First-principles data

At the HSE03 level, Zr5Fe4Rh intermetallic (No. 123) shows an electronic DOS in a window of about ±0.2 eV centered on the Fermi energy of 0.718 states/eV per atom, a spin polarisation of the electronic states near the Fermi level of -22.17 % and a maximum local spin moment of 2.643 μ_B. According to hybrid DFT (HSE06), a (101) slab of SrMnSb2 (strontium manganese antimonide) (No. 129) (8.1 Å thick film) (remark: not the ground state) has a total magnetic moment per atom of 0.89 μB per atom. According to hybrid DFT (HSE06), MgCu2GeSe4 (No. 121) has a computed largest gap near E_F of 1.229 eV and a computed occupied-unoccupied gap of 1.229 eV. At the SevenNet-l3i5 (machine-learned potential) level, HfZr2PtAuNiAl3 (Imm2) shows a B_0 of 132 GPa. At the DFT (r2SCAN) level, the Mn_Sb defect in Sc3Sb2Te (No. 12) (1 out of 10) shows a substitution energy of 4.86 eV. According to DFT (r2SCAN), a neutral H interstitial in Pb4Cd3SeTe6 (P-1) (28-atom cell) has a maximum host-atom displacement Δr_max of 0.360 Å. At the DFT (r2SCAN) level, a (100) slab of HfPtPd2 intermetallic (~10 Å thick ({110} of the parent tetragonal lattice)) shows a work function Φ of 4.29 eV. According to hybrid DFT (HSE06), a neutral Sb vacancy (next to 1 Ga and 3 In) in In4GaAs3Sb2 (Cm) (30-atom cell) has a computed occupied-unoccupied gap of 0.000 eV. At the DFT (r2SCAN) level, the (100) surface of AgAl (P4/nmm) (4.3 Å film) shows a work function Φ of 4.28 eV. At the hybrid DFT (HSE06) level, YScGa6Al4N12 (C2) shows a computed bandgap energy of 3.55 eV. According to r²SCAN+rVV10, the Ga_Si defect in BaCa2MgSi2O8 (No. 147) (1 out of 6) has a total spin magnetic moment of the cell of 1 μ_B and a maximum local spin moment of 0.366 μ_B. At the DFT-PBEsol level, ScMnFe2C (scandium manganese iron carbide) (No. 123) (remark: doubtful) shows a spin polarisation of the electronic states near the Fermi level of -28.17 %. According to hybrid DFT (HSE06), Hg substituting for Zn in ZrCo2Zn (P4/mmm) (1 in 8) has an electronic DOS in a window of about ±0.4 eV centered on the Fermi energy of 0.186 states/eV per atom. At the hybrid DFT (HSE06) level, the v_Al^{0} defect in InGa2AlO6 (indium gallium aluminum oxide) (No. 148) (40-atom cell, chemical potentials of the pure elements) (remark: doubtful: it includes the strain energy of another functional's geometry) shows a formation energy E_f of 14.45 eV. At the HSE12s level, the H_i^{0} defect in PdCuTe4 (palladium copper telluride) (No. 10) (supercell of 24 atoms) shows an electronic DOS in a window of about ±0.4 eV centered on the Fermi energy of 0.434 states/eV per atom. According to r²SCAN+D3(BJ), the v_Pd^{0} defect in Pd3AuP8 (palladium gold phosphide) (No. 148) (supercell of 24 atoms) has an electronic DOS in a window of about ±0.4 eV centered on the Fermi energy of 0.315 states/eV per atom.